| formula | symmetry | method | E_form [eV atom⁻¹] |
|---|---|---|---|
| Sc5MgCo4 | P4/mmm | r²SCAN | -0.27 |